{"formula": "Ba2CdCu", "sg": "R3m", "xc": "HISS", "lowest optical phonon frequency at Γ (imaginary shown as negative) [cm⁻¹]": 40.85}